First-principles data

We ran WC on the (010) surface of Ta2O5 in Cmmm (6.6 Å film) and found that its electron affinity is 3.83 eV. As measured, Ta2O5 (phase not stated) has an electron affinity of 3.2 eV.
When the (11-20) surface of InBP2 in R3m (5.4 Å film) is calculated with DFT (PBE), the electron affinity is 3.90 eV.
We ran DFT (PBEsol) on Sb2Sc2SeTe5(010) surface in Cm, No. 8 (t_film = 8.0 Å) and found that its electron affinity is 4.54 eV.
When Al3As3GaIn2P3(010) surface in Cm, No. 8 (t_film = 12.1 Å) is calculated with WC, the electron affinity is 3.97 eV.
When a sheet of InAlS3 in Cm (1 layer) is calculated with PBE+D3 (remark: doubtful), the electron affinity is 5.12 eV.
We ran DFT-LDA on Al2NP(11-20) surface in P3m1, No. 156 (t_film = 3.5 Å) and found that its electron affinity is 3.22 eV.
When a sheet of alpha-MoO3 in Pnma (1 layer) is calculated with DFT-LDA, the electron affinity is 7.12 eV. As measured, MoO3 (Pnma) has an electron affinity of 6.4 eV.
We ran DFT (PBEsol) on AsLiSe2(110) surface in C2/m, No. 12 (t_film = 5.4 Å) and found that its electron affinity is 4.76 eV.